clean C54-TiSi₂(001), Si atom (in H7NSi3; bonded to 2 H and N, and to Si and Ti of the surface) of reacted trisilylamine (split into H8NSi3 (on Si and Ti) and H (on Si and Ti)), coverage 0.64 per nm² / r2SCAN+rVV10 (remark: the thin slab distorts; the surface is metastable, as it has a lower form; other products may be lower) / shortest bond length Si-H: 1.49 Å / longest bond length Si-H: 1.57 Å / bond length Si-N: 1.76 Å / bond length Si-Si (to the surface): 2.32 Å / bond length Si-Ti (to the surface): 2.72 Å / height above the adsorbate-free surface's top heavy atom: 1.8 Å
β-Si3N4(0001) with 6.0 NH2 and 6.0 NH per nm², Si atom (in ClH7HfN3Si; bonded to 2 H, 2 N and Cl) of the adsorbed product of the step Hf-N-H* + SiH2Cl2 → Hf-N-SiH2Cl* + HCl (earlier: HfCl4 binds at N-H and loses Cl as HCl, then NH3 replaces the grafted group's Cl with NH2, releasing HCl (three times)), coverage 0.67 per nm² / r2SCAN+rVV10 (remark: the product may have lower forms) / shortest bond length Si-H: 1.48 Å / longest bond length Si-H: 1.49 Å / shortest bond length Si-N: 1.72 Å / longest bond length Si-N: 1.98 Å / bond length Si-Cl: 2.36 Å / height above the adsorbate-free surface's top heavy atom: 3.0 Å
clean a-InGaZnO₄ slab, Si atom (in SiH3; bonded to 3 H, and to O of the surface) of reacted SiH4 (split into SiH3 (on O) and H (on Ga)), coverage 0.86 per nm² / r2SCAN+rVV10 (remark: one small patch, and a learned potential made the glass; other products may be lower) / shortest bond length Si-H: 1.48 Å / longest bond length Si-H: 1.50 Å / bond length Si-O (to the surface): 1.64 Å / height above the adsorbate-free surface's top heavy atom: 0.1 Å
Cu(111) (clean surface), Si atom (in C6H16NSi; bonded to 2 H and N, and to 3 Cu of the surface) of reacted SiH3(NiPr2) (split into C6H16NSi (on Cu) and H (on Cu)), coverage 1.14 per nm² / r2SCAN+rVV10 (remark: other products may be lower) / shortest bond length Si-H: 1.49 Å / longest bond length Si-H: 1.62 Å / bond length Si-N: 1.72 Å / shortest bond length Si-Cu (to the surface): 2.33 Å / longest bond length Si-Cu (to the surface): 2.57 Å / height above the adsorbate-free surface's top heavy atom: 1.9 Å
pristine AlN (10-10) facet, Si atom (in SiH3; bonded to 3 H, and to N of the surface) of reacted SiH4 (split into SiH3 (on N) and H (on Al)), coverage 1.08 per nm² / r2SCAN+rVV10 (remark: other products may be lower) / shortest bond length Si-H: 1.47 Å / longest bond length Si-H: 1.57 Å / bond length Si-N (to the surface): 1.72 Å / height above the adsorbate-free surface's top heavy atom: 1.7 Å
bare CoSi2(111), ending in a Si-Co-Si trilayer, Si atom (bonded to 3 H and N) of intact adsorbed SiH3(NEt2), coverage 0.91 per nm² / r2SCAN+rVV10 (remark: at best metastable, as a reacted form is lower) / shortest bond length Si-H: 1.47 Å / longest bond length Si-H: 1.48 Å / bond length Si-N: 1.82 Å / height above the adsorbate-free surface's top heavy atom: 2.9 Å
amorphous Al2O3 with 7.2 OH per nm², Si atom (bonded to 3 H and N) of intact adsorbed SiH3(NEt2), coverage 0.90 per nm² / r2SCAN+rVV10 (remark: one small patch, and a learned potential made the glass; the surface is metastable, as it has a lower form) / shortest bond length Si-H: 1.47 Å / longest bond length Si-H: 1.49 Å / bond length Si-N: 1.80 Å / height above the adsorbate-free surface's top heavy atom: 0.3 Å
gaseous disilazane, Si atom (bonded to 3 H and N; one of 2 alike), isolated molecule / r2SCAN+rVV10 / shortest bond length Si-H: 1.48 Å / longest bond length Si-H: 1.49 Å / bond length Si-N: 1.72 Å